{"formula": "Al substituting for Si at the (114)[1-10] symmetric tilt grain boundary in C11b WSi2", "case": "most stable site, one solute atom per 0.82 nm²", "xc": "DFT-r2SCAN", "nearest Si neighbor distance of the Al solute [angstrom]": 2.54, "nearest W neighbor distance of the Al solute [angstrom]": 2.64, "net atomic charge of the Al solute (Bader) [e]": 2.07, "V_Voronoi of the Al solute [Å3]": 13.7}
{"formula": "reduced-density amorphous InGaZnO₄ (ρ = 5.24 g cm⁻³)", "case": "Zn atom (bonded to 4 O at 1.95 to 2.08 Å), defect-free, quenched sample 6", "xc": "r2SCAN with semicore states", "remark": "such values missed their lab check; a learned potential made the glass", "⁶⁷Zn NQCC (C_Q) [MHz]": -19.2}
{"formula": "Ta(HBr)NBr adsorbed on N-terminated ε-TaN(10-11)", "xc": "rev-vdW-DF2", "remark": "this method missed its lab check; some starts fell apart, so it may be short-lived", "E_f (vs. Ta(s), HBr(g), NH₃(g), H₂(g)) [eV]": -3.55}
{"formula": "diamond (carbon)", "case": "vacancy, charge -2, spin 1, about C3v symmetry", "xc": "DD-PBE0 on HSE06 geometries", "remark": "such values missed their lab check; not corrected for spin contamination", "D_SS [MHz]": 3299, "magnitude of the zero-field splitting parameter E (spin-spin contribution only) [MHz]": 0.00}
{"formula": "(101) surface of α-cristobalite SiO₂ with a single-silanol density of 4.9 nm⁻²", "case": "C atom (in CF2; bonded to 2 F, and to O and Si of the surface) of reacted CF2 (turned into CHF2O (with OH from the slab, on Si)), coverage 0.61 per nm²", "xc": "r2SCAN ΔSCF on r2SCAN+rVV10 geometries", "remark": "not checked against measurements; other products may be lower", "C 1s core-level shift with respect to C bound to 2 F atoms in gaseous CF₂ [eV]": -2.20, "C 1s BE shift, initial-state part (reference: C bonded to 2 F in gas-phase CF₂) [eV]": 0.12, "screening contribution to the C 1s binding energy shift with respect to C bound to 2 F atoms in gaseous CF₂ [eV]": -2.32}
{"formula": "V⁺ + S⁻ ion-pair channel in gas-phase electron–VS collisions", "xc": "r2SCAN-D4//ωB97X-D3(BJ)", "remark": "not checked against measurements", "thermochemical threshold E_th(0 K) [eV]": 9.40}
{"formula": "indium arsenide", "sg": "F-43m, No. 216", "case": "in tension along [110], other stresses relaxed", "xc": "DFT-r2SCAN", "strain energy at 1% tensile strain [meV/atom]": 0.7, "strain energy at 2.5% tensile strain [meV/atom]": 4.1, "strain energy at 5% tensile strain [meV/atom]": 15.8, "strain energy at 7.5% tensile strain [meV/atom]": 33.8, "strain energy at 10% tensile strain [meV/atom]": 57.1, "strain energy at 12.5% tensile strain [meV/atom]": 84.7}
{"formula": "substrate-free HfO₂ film 6 cation layers thick, cut parallel to the (001) plane of the monoclinic P21/c crystal", "case": "2×1 cell, bare, doped with 1 La for Hf and 1 interstitial H per 53 Å² cell, dopants in the second cation layer", "xc": "r2SCAN on r2SCAN+rVV10 geometries", "remark": "the same calculation in r2SCAN+rVV10 missed its lab check; includes a lasting rearrangement of the host; includes a move of the H to the surface", "E_seg vs. slab center (negative favors segregation) [eV per La]": -0.712}
{"formula": "TiSi2", "sg": "Fddd", "case": "free-standing 0.62 nm thick (010) film, with a the shortest axis and c the longest, 9 atomic layers, both faces Si-terminated and cut 0.72 Å above the next Ti layer, 300 K, current along [100], by projection on atomic spheres", "xc": "DFT-r2SCAN", "layer-resolved ballistic conductance fraction (layer 1 from the top, Si plane) [%]": 4.0, "layer-resolved ballistic conductance fraction (layer 2 from the top, Ti plane) [%]": 29.7, "layer-resolved ballistic conductance fraction (layer 3 from the top, Si plane) [%]": 3.4, "layer-resolved ballistic conductance fraction (layer 4 from the top, Si plane) [%]": 2.7, "layer-resolved ballistic conductance fraction (layer 5 from the top, Ti plane) [%]": 20.3, "layer-resolved ballistic conductance fraction (layer 6 from the top, Si plane) [%]": 2.8}
{"formula": "polar orthorhombic (space group No. 29, Pca2_1) HfO₂ containing W on 12.5% of cation sites and compensating cation-site vacancies on 6.25% of cation sites", "case": "stress-free, one quasi-random Hf26W4O64 cell, single domain, axis 1 the long one and 3 along the polarization as counted from fluorite", "xc": "DFT (LDA)", "remark": "not checked against measurements", "d33,f of a substrate-clamped film along the c axis [pm/V]": -5.34}
{"formula": "a vacancy of Se beside a vacancy of Se in the same plane in free-standing monolayer 1T-ZrSe2", "xc": "r2SCAN+rVV10", "remark": "a shallow level, mostly set by the cell's size; depends on the cell's size; such values missed their lab check", "trap level E_t − E_v (1+/0) [eV]": 0.68, "trap depth E_c − E_t (1+/0) [eV]": 0.16, "absolute (+1/0) transition level (vacuum level = 0) [eV]": -5.31}
{"formula": "wurtzite GaN", "sg": "P63mc", "case": "Li on Ga's site, charge -1, spin 1/2, about C3v symmetry, nucleus: Ga with 4 N at 1.93 to 1.96 Å, 1.94 Å from the atom with the most spin, mean of 3 alike", "xc": "DFT-HSE06", "remark": "the isotropic part lacks core polarization", "isotropic hyperfine parameter a(⁶⁹Ga) [MHz]": -93.4, "⁶⁹Ga anisotropic hyperfine parameter b (A∥ = a + 2b) [MHz]": -0.38}
{"formula": "CoSi₂(111) (bare, Si-Co-Si termination)", "case": "Al atom (in C4H10AlO; bonded to O and C, and to Co of the surface) of reacted AlMe2(OiPr) (split into C4H10AlO (on Co and Si) and CH3 (on Si)), coverage 0.91 per nm²", "xc": "r2SCAN on r2SCAN+rVV10 geometries", "remark": "other products may be lower", "Q_Bader of Al (ground state) [e]": 2.11, "Bader charge of Al with the core hole (hole charge included) [e]": 1.32, "screening electrons gained by the adsorbate with the core hole (Bader count, which overstates charge transfer)": 1.57}
{"formula": "amorphous HfO2 with 6.7 F per nm²", "case": "ligand transfer F* + HCl → Cl* + HF, which hands Cl to a top Hf atom (originally bonded to 5 F and 1 O), 1.19 nm² cell", "xc": "r2SCAN+rVV10", "remark": "one patch of a glass that a learned potential made; the surface is metastable, as it has a lower form", "interatomic Cl-Hf distance in the activated complex (bond made by the reaction) [angstrom]": 2.72, "interatomic H-F distance in the activated complex (bond made by the reaction) [angstrom]": 1.34, "H-Cl separation at the saddle point (bond broken in the reaction) [angstrom]": 1.42, "F-Hf separation at the saddle point (bond broken in the reaction) [angstrom]": 2.07, "lower bound on the imaginary-mode wavenumber of the transition state [cm-1]": 257}
{"formula": "extra copper atom in organosilicate glass (SiCOH) in which every Si bears one methyl group", "case": "charge +1, mean over cells' lowest sites", "xc": "DFT-r2SCAN", "remark": "the glass is a bond-switching model", "Cu Bader charge [e]": 0.72, "total magnetization [μ_B]": 0}
{"formula": "NO* → N* + O* on Al/Ni-terminated NiAl(110)", "xc": "rev-vdW-DF2", "transition-state N–O bond length for the bond being broken [angstrom]": 1.76, "rigid-slab imaginary frequency at the first-order saddle point, given as a positive number [cm-1]": 421, "net atomic Bader charges summed over the adsorbate in the transition state [e]": -2.32, "ZPE correction to E_a,fwd [eV]": -0.03}
{"formula": "amorphous phase of In-Ga-Zn-O with 2:1:1 cation stoichiometry", "case": "Ga atom (bonded to 5 O; 2.62 Å from the defect) at an O vacancy holding two H (charge +2; as one H on metal and a hydroxyl; the missing O was bonded to 2 Ga and 1 Zn; nearest metals Ga at 1.8 Å, Ga at 1.9 Å, Zn at 2.1 Å, Ga at 2.5 Å and Ga at 3.7 Å)", "xc": "DFT-r2SCAN", "remark": "such values missed their lab check; a learned potential made the glass", "⁷¹Ga NMR quadrupolar coupling parameter C_Q [MHz]": 6.5, "η (EFG)": 0.37}
{"formula": "unmodified (-111) face of monoclinic-phase ZrO₂", "case": "etch step (*F)3(*O)2(*OH)ZrF → the surface without it + ZrF4(g) (ZrF4 leaving; once the site has reacted with 4 HF), 1.33 nm² cell", "xc": "HSE06-D3(BJ)//r2SCAN+rVV10", "remark": "not checked against measurements; other bonds change too", "energy change of the step to separated products, at the best site found [eV]": 3.42}
{"formula": "complex of one oxygen vacancy and 2 fluorine atoms near the a-HfO₂/a-In₂O₃ interface", "case": "6.5 Å into the amorphous In2O3 from interface 1", "xc": "DFT-r2SCAN", "remark": "one site in one model; not checked against measurements", "total detachment energy of 2 F to free atoms at unchanged charge state +1 [eV]": 8.79, "total detachment energy of 2 F to free atoms at unchanged charge state 0 [eV]": 10.09}
{"formula": "surface reaction TaI₅(ads) + AlI₂(ads) → TaI₄(ads) + AlI₃(ads) on Al-terminated Al₃Ta(110)", "xc": "r2SCAN+rVV10//rev-vdW-DF2", "remark": "this method puts whole depositions too far uphill", "Δ_rE for separately adsorbed species [eV]": -1.50}
{"formula": "interstitial hydrogen within the layer of free-standing single-layer 2H-MoS₂", "xc": "dielectric-dependent range-separated hybrid r2SCAN", "remark": "depends on the cell's size; the same atoms are lower as another defect; such values missed their lab check", "trap level E_t − E_v (0/1-) [eV]": 2.64, "trap depth E_c − E_t (0/1-) [eV]": 0.11, "absolute (0/-1) transition level (vacuum level = 0) [eV]": -4.02}
{"formula": "anatase TiO₂ co-doped with 2 Zn and 4 Ta on Ti sites per 12 formula units", "case": "lowest arrangement found, stress-free, space group P-1", "xc": "HSE06 on r2SCAN+rVV10 geometries", "remark": "not checked against measurements", "computed E_gap [eV]": 4.24}
{"formula": "CH₃CH₂CH* dissociation to CH₃CH₂C* + H* over the Ru/Si-terminated CsCl-type RuSi(110) slab", "xc": "rev-vdW-DF2", "remark": "not checked against measurements", "Δ_rE for separately adsorbed species [eV]": -0.13}
{"formula": "Co adatom on a free-standing graphene sheet with a C monovacancy edged by 3 N dopants, one on each rim site", "xc": "HSE06+rVV10 on r2SCAN+rVV10 geometries", "remark": "the same calculation in r2SCAN+rVV10 missed its lab check", "binding energy at the global-minimum site with respect to the free atom, positive if bound [eV]": 4.18, "saddle-point energy for passing through, measured from the free-atom limit [eV]": -2.46, "energy relative to an adatom on the pristine sheet at its deepest site [eV]": -3.91, "energy at the through-sheet saddle point with respect to an adatom on the defect-free sheet [eV]": -2.19}